With r2SCAN, we obtain for Ba2TiS4 [Pnma, No. 62] a magnetic moment per atom of 0.00 μ_B/atom.

With r2SCAN+D4, we obtain for La3Pt4 [R-3, No. 148] a magnetic moment per atom of 0.00 μ_B/atom.

With r2SCAN, we obtain for Cs2NbF6 [P-3m1, No. 164] (remark: the magnetic order is undecided) a magnetic moment per atom of 0.00 μ_B/atom.

Calculations on neodymium oxychloride [P4/nmm, No. 129] with r2SCAN (remark: 4f moments left out) yield a magnetic moment per atom of 0.00 μ_B/atom.

With r2SCAN+D4, we obtain for ordered GaSe0.75S0.25 [P63mc, No. 186] a magnetic moment per atom of 0.00 μ_B/atom.

Calculations on Cu5ZnP [P4/mmm, No. 123] with r2SCAN yield a magnetic moment per atom of 0.00 μ_B/atom.

Calculations on Li4MnSn2Se7 [Cc] with r2SCAN yield a magnetic moment per atom of 0.00 μ_B/atom.

With r2SCAN, we obtain for PrThPd6 [Fm-3m] (remark: 4f moments left out) a magnetic moment per atom of 0.00 μ_B/atom.

With r2SCAN+rVV10, we obtain for Gd5S7 [C2/m, No. 12] (remark: the magnetic order is undecided) a magnetic moment per atom of 0.00 μ_B/atom.

With r2SCAN, we obtain for Ni2Zn3Si [Fd-3m, No. 227] a magnetic moment per atom of 0.00 μ_B/atom.

Calculations on Cd2OS [Pna21, No. 33] with HSE06 yield a magnetic moment per atom of 0.00 μ_B/atom.

Calculations on Ti2VIn [Cmcm, No. 63] with r2SCAN (remark: the magnetic order is undecided) yield a magnetic moment per atom of 0.00 μ_B/atom.